We ran rev-vdW-DF2//r²SCAN+rVV10 on the reaction Hf* + 4 Cl* + PEt3(g) → Hf vacancy + HfCl4(PEt3)(g) at a top Hf atom (originally bonded to 4 O and 3 Cl) on Cl-terminated m-HfO2(-111) (9.2 Cl nm⁻²) (cell area 1.31 nm²) (remark: not checked against measurements; includes the strain of a crowded layer; may include a rearrangement of the surface) and found that its overall reaction energy per atom removed is -0.21 eV.

When the etch reaction HfF4(s) + 4 Hhfac(g) → Hf(hfac)4(g) + 4 HF(g) of bulk crystalline HfF4 (space group C2/c) is calculated with rev-vdW-DF2//r²SCAN+rVV10 (remark: only r2SCAN+rVV10 has a lab check's verdict), the overall reaction energy per atom removed is 1.68 eV.